Calculated properties

Formula, Space group, Case, Functional, Remark, A_iso(¹⁷⁷Hf) [MHz], b(¹⁷⁷Hf) in A∥ = a + 2b [MHz]
monoclinic hafnia, P2_1/c, "S_O defect, charge +1, spin 1/2, on the O site with 3 Hf at a mean 2.08 Å, about C1 symmetry, nucleus: Hf with 6 O at 2.06 to 2.17 Å and 1 S at 2.44 Å, 2.44 Å from the atom with the most spin", DD-PBE0 on HSE06 geometries, this charge is never the stable one; the isotropic part lacks core polarization, -13.5, -0.70